Compound  System  Theory  Remark  ²H QCC (C_Q) [MHz]  Asymmetry parameter of the nuclear quadrupole interaction
amorphous InGaZnO4  H atom (neighbours Zn at 1.65 Å (which has 3 O), Zn at 1.71 Å (3 O); nearest O at 2.92 and 3.00 Å) at an O vacancy holding one H (charge +1; as H on metal; the missing O was bonded to 1 Ga and 3 Zn; nearest metals Zn at 1.8 Å, Zn at 1.9 Å, Zn at 2.6 Å, Ga at 3.0 Å and In at 3.4 Å)  LAK on r2SCAN geometries  such values missed their lab check, which had only other elements; a learned potential made the glass; the sign means little, as η is near 1  0.044  0.90